Calculated properties

amorphous InGaZnO4, reaction Ga-O + H2 → Ga-H + H-O of one molecule with one Ga-O bond, at one 2.13 Å bond picked for a low transition state, with the attacked Ga bonded to 5 O, and the leaving O to 2 Zn, 1 In and 1 Ga at angles of 93°, 121° and 129° to the bond; PBE0-D3(BJ) on r2SCAN+rVV10 geometries (remark: not checked against measurements; a learned potential made the glass; the search is unsure in glasses with a metal); relative energy ΔE of the reactant complex (free gas + empty glass = 0): 0.51 eV
Zn₂SiO₄ with an amorphous structure, reaction Si-O + H2O → Si-OH + H-O of one molecule with one Si-O bond, at a 1.65 Å scissile bond chosen as representative, where the attacked silicon has 4 O ligands and the leaving oxygen binds 1 Si and 2 Zn at 117° and 134° to the bond; r2SCAN on r2SCAN+rVV10 geometries (remark: not checked against measurements; a learned potential made the glass; other bonds change too; the search is unsure in glasses with a metal); relative energy ΔE of the reactant complex (free gas + empty glass = 0): -0.39 eV
Si₄O₅N₂ with an amorphous structure, reaction Si-N + HF → Si-F + H-N of one molecule with one Si-N bond, single representative site, d(Si–N) = 1.73 Å, attacked Si coordination: 2 O + 2 N, leaving N coordination: 3 Si, ∠Si–N–Si = 131° and 131° to the breaking bond; r2SCAN+rVV10 (remark: not checked against measurements; a learned potential made the glass); relative energy ΔE of the reactant complex (free gas + empty glass = 0): -0.54 eV
amorphous SiO2, reaction Si-O + HCl → Si-Cl + H-O of one molecule with one Si-O bond, at one 1.63 Å bond picked for a low transition state, with the attacked Si bonded to 4 O, and the leaving O to 2 Si at an angle of 122° to the bond; rev-vdW-DF2 on r2SCAN+rVV10 geometries (remark: not checked against measurements; a learned potential made the glass); relative energy ΔE of the reactant complex (free gas + empty glass = 0): -0.46 eV